Computed values

When Zr3Zn in Pmm2 is calculated with PBE, the formation energy from the elements is 0.0 eV per atom. When WTiCrN3 in P3m1 is calculated with PBE (remark: doubtful), the formation energy from the elements is -0.6 eV per atom.